With PBE, we obtain for gamma-MoC [P-6m2] (remark: without LO-TO splitting) a maximum zone-center phonon frequency (no LO-TO splitting) of 588 cm^-1.
Calculations on Cs₂PbSnBr₆ [No. 83] with PET-OMat-S+D3(BJ) (machine-learned potential) (remark: without LO-TO splitting) yield a maximum zone-center phonon frequency (no LO-TO splitting) of 151 cm^-1.
With PET-OMat-S (machine-learned potential), we obtain for In₂AsAl₂N₅ [No. 160] (remark: without LO-TO splitting) a maximum zone-center phonon frequency (no LO-TO splitting) of 699 cm^-1.
Calculations on SnGe [Fm-3m] with PBE (remark: without LO-TO splitting) yield a maximum zone-center phonon frequency (no LO-TO splitting) of 126 cm^-1.
With PBE, we obtain for AgCrS2 [R3m] (+2% biaxial strain in the (0001) plane) (remark: without LO-TO splitting) a maximum zone-center phonon frequency (no LO-TO splitting) of 362 cm^-1.
Calculations on ordered Hg₀.₂₅Zn₀.₇₅S₀.₇₅Te₀.₂₅ [No. 8] with Stillinger-Weber (force field) (remark: without LO-TO splitting) yield a maximum zone-center phonon frequency (no LO-TO splitting) of 439 cm^-1.
Calculations on K₃Sb (potassium antimonide) [No. 194] (-1% biaxial strain in the (0001) plane) with SevenNet-l3i5 (machine-learned potential) (remark: without LO-TO splitting) yield a maximum zone-center phonon frequency (no LO-TO splitting) of 126 cm^-1.
With PBE, we obtain for ordered Ba₀.₅Sr₀.₅TiO₃ [No. 38] (on the lattice of BaCaTi2O6) (remark: without LO-TO splitting) a maximum zone-center phonon frequency (no LO-TO splitting) of 713 cm^-1.
With r²SCAN, we obtain for InPS₄ [No. 82] (-0.75% biaxial strain in the (100) plane) (remark: without LO-TO splitting) a maximum zone-center phonon frequency (no LO-TO splitting) of 550 cm^-1.
Calculations on Mg₂Pt₃O₈ [No. 186] with PET-OMAD-S (machine-learned potential) (remark: without LO-TO splitting) yield a maximum zone-center phonon frequency (no LO-TO splitting) of 651 cm^-1.
With PBEsol, we obtain for Na₂MgSe₂ [No. 72] (remark: without LO-TO splitting) a maximum zone-center phonon frequency (no LO-TO splitting) of 356 cm^-1.
Calculations on paraelectric hexagonal YGaO₃ with MACE-MPA-0 (machine-learned potential) (remark: without LO-TO splitting) yield a maximum zone-center phonon frequency (no LO-TO splitting) of 707 cm^-1.